Simulation summary

Compound, Space group, Case, experiment, Method, CBM depth below vacuum [eV]
magnesium oxide(11-20) surface, P63mc, 6.5 Å thick layer, MgO (Fm-3m): electron affinity 1 eV, r²SCAN, 2.23
AuAgCs2Cl6(1 0 0) surface, I4/mmm, 3.6 Å thick layer, -, HSE, 4.52
calcium pyrovanadate(1 1 0) surface, C2/m, 5.6 Å thick layer, -, r2SCAN+D3(BJ)-ATM, 3.52
GaCdSbTe(11-20) surface, R3m, 6.6 Å thick layer, -, HSE, 4.16
InSe2, C2/m, "sheet, 3-layer slab", -, DFT-LDA, 5.54
Al3Ga2P5(11-20) surface, R3m, 7.7 Å thick layer, -, GGA-PBEsol, 4.41
HPN2(1 0 0) surface, P212121, 9.3 Å thick layer, -, WC, 3.59
GaInTe3(0 0 1) surface, P21/c, 22.1 Å thick layer, -, DFT-LDA, 4.49
ZnInAsTe, R3m, "(11-20) surface, 8.6 Å film", -, r2SCAN+rVV10, 3.88
tristrontium aluminate(1 0 1) surface, I4/mmm, 7.4 Å thick layer, -, r²SCAN, 1.80
AgH3NBr(0 1 0) surface, P21/m, 11.8 Å thick layer, -, HSE, 2.29
NbRhO4(0 1 0) surface, P2/c, 5.7 Å thick layer, -, r2SCAN+D3(BJ), 5.79
ScBi2S4Cl, C2/m, "(010) surface, 7.8 Å film", -, r2SCAN+D3(BJ)-ATM, 4.48
ZnAg2GeS4(1 1 0) surface, Pmn21, 10.2 Å thick layer, -, HSE, 3.64
K3Na3Bi2, P3m1, "(11-20) surface, 5.6 Å film", -, GGA-PBEsol, 2.30
Sn2Zn2GeO8(1 0 0) surface, C2/m, 15.6 Å thick layer, -, HSE06@PBE, 5.19
InCdPSe, -, "(11-20) film, about 8 Å thick, orientation given in the ordered crystal's axes, with arsenic in place of the outermost phosphorus", -, WC, 3.98
BaSF(1 0 0) surface, C2/m, 11.7 Å thick layer, -, HSE12s, 0.98
Rb4CsI5(11-20) surface, R-3m, 10.4 Å thick layer, -, DFT-LDA, 2.24
W2S3Te, P2/m, "sheet, 2-layer slab", -, DFT-LDA, 4.65
ZnNaKO2(0 0 1) surface, C2/c, 6.7 Å thick layer, -, HSE12, 1.52
AuCs2Br7(1 0 0) surface, I4/mmm, 15.9 Å thick layer, -, r²SCAN, 5.23
CuScSSe(1 0 0) surface, C2/m, 18.6 Å thick layer, -, HSE, 3.51
Cd2SSe(11-20) surface, P3m1, 4.2 Å thick layer, -, DFT-LDA, 3.94